r²SCAN+rVV10 gives aniline adsorbed on amorphous Si2N2O with 1.7 NH2, 3.4 OH and 3.4 NH per nm² (not dissociated, surface concentration 0.85E14 cm-2) (remark: one small patch, and a learned potential made the glass; the surface is metastable, as it has a lower form) a Q_Bader(adsorbate), net of 0.05 e and an adsorption-induced vacuum level shift of 0.10 eV.
rev-vdW-DF2 predicts that adsorbed CHOH on Ru(0001) (cyclopentadienyl precoverage 1.9 nm⁻²) (periodic surface cell of 1.59 square nanometres) (remark: this method missed its lab check on clean surfaces; an adsorbed state may be short-lived; the clean surface's cell may differ in width) has a weakening of adsorption relative to the clean surface (positive if weaker) of 0.05 eV.
r²SCAN+rVV10 on rev-vdW-DF2 geometries gives an ordered monolayer of the sulfonic acid C12H26O3S (R-SO3H → RSO3* + ½ H2, R = dodecyl) on bare (110)-oriented tungsten surface (grafting density 4.72 molecules/nm², 1 per simulation cell) (remark: not checked against measurements) a monolayer formation energy per molecule from the uncoated substrate and the vapor (negative values favorable) of -3.69 eV and a work function of the bare surface of 5.02 eV.
r²SCAN+rVV10 gives polar orthorhombic (Pca21) ZrO2 with Er on 6.25% of the cation sites and compensating vacancies on 1.56% of the O sites ((111) film, 0% biaxial strain, one Zr30Er2O63 SQS) a Q_Bader(Er), mean of 2.20 e, a Q_Bader(Zr), mean of 2.69 e and a Q_Bader(O), mean of -1.35 e.
DFT-PBEsol predicts that SrTiO3 in its perovskite form (film with -2% biaxial strain in the (111) plane, P-1 symmetry, pseudocubic frame with a ≤ b ≤ c, single-domain state at constant strain and 0 K) (remark: the same calculation in r2SCAN+rVV10 missed its lab check; a very soft mode makes the permittivity uncertain normal to the film; functionals disagree over twofold along one direction; omits the quantum motion that keeps real SrTiO3 non-polar) has a ⟨ε_s⟩ of 560, a through-thickness static relative permittivity of 900, a static κ along the a axis of 620, a static dielectric constant along b of 590 and a static relative permittivity along the c axis of 450.
DFT (r2SCAN) predicts that Nb diffusion by exchange with a vacancy in Al3Sc (scandium trialuminide) (Pm-3m) (replacing aluminum, with an aluminum-site vacancy as its partner) (remark: this method missed its lab check; sensitive to the numerical settings) has an activation energy of diffusion at a fixed vacancy concentration of 1.25 eV.
r²SCAN ΔSCF gives Li_Zn–Mg_Zn in InGaZnO4 (indium gallium zinc oxide) (P2/m) (Ga and Zn ordered in rows, charge -1, atom: Mg with 5 O at 1.96 to 2.15 Å, part of the defect) (remark: such values missed their lab check, which had only other elements; the frozen core may make Mg's shifts 10 to 20% too large) a Mg 2p core-level binding energy shift relative to substitutional Mg on the Zn site in charge state 0 of -0.46 eV, an initial-state contribution to the Mg 2p core-level shift relative to substitutional Mg on the Zn site in charge state 0 of -0.46 eV and a final-state screening term in ΔE_B(Mg 2p) relative to Mg_Zn(q = 0) of 0.00 eV.
RPBE//rev-vdW-DF2 gives an adsorbed 1,5-COD layer on Ir(211) (1.82 nm² cell, cod: 1,5-cyclooctadiene) (remark: not checked against measurements) a mean energy of adsorption per adsorbed species at 0.5 nm⁻² (more negative = stronger binding, zero = unbound) of -1.53 eV, a mean energy of adsorption per adsorbed species at 1.1 nm⁻² (more negative = stronger binding, zero = unbound) of -1.44 eV, a mean energy of adsorption per adsorbed species at 1.6 nm⁻² (more negative = stronger binding, zero = unbound) of -1.03 eV, a mean energy of adsorption per adsorbed species at 2.2 nm⁻² (more negative = stronger binding, zero = unbound) of -0.75 eV, a mean energy of adsorption per adsorbed species at 2.7 nm⁻² (more negative = stronger binding, zero = unbound) of -0.48 eV and a mean energy of adsorption per adsorbed species at 3.3 nm⁻² (more negative = stronger binding, zero = unbound) of -0.26 eV.
DFT (r2SCAN) predicts that Ag on Si's site in 4H-SiC (P63mc) (on the hexagonal site of Si, net spin 2 μB at charge -1 and 1 μB at charge -2) (remark: the spin is unsure; such values missed their lab check) has a photoluminescence linewidth at 0 K for recombination of a conduction-band electron with the defect in charge state -1 of 0.32 eV and a free-to-bound emission linewidth at 0 K (hole capture in charge state -2) of 0.32 eV.
r²SCAN-D4//ωB97X-D3(BJ) gives electron attachment to an isolated Si2HCl5 molecule with dissociation into neutral SiCl3 and the SiHCl2⁻ anion (parent molecule: pentachlorodisilane) (remark: not checked against measurements) a thermochemical threshold at 0 K of 0.85 eV.
PBE0-D3(BJ) on r²SCAN+rVV10 geometries gives the reaction Si-O + H2 → Si-H + H-O of one molecule with one Si-O bond in amorphous SiO2 network (one site chosen for a low-lying TS, d(Si–O) = 1.65 Å, ∠Si–O–Si = 157°, 4 O on the attacked Si, 2 Si on the leaving O) (remark: the same calculation in r2SCAN+rVV10 missed its lab check on reaction energies; a learned potential made the glass) an energy of reaction from the separated gas molecule and glass, negative when energetically favored of 0.15 eV.
rev-vdW-DF2 predicts that the H-transfer step from adsorbed PH3 to the Mo(110) surface, PH3* → PH2* + H* (remark: this method missed its lab check; no saddle, as the path falls straight to the products; a reactant or product has no intact minimum; further bonds break past the saddle) has a highest energy on the proposed pathway, relative to the vapor-phase reactant of -1.69 eV.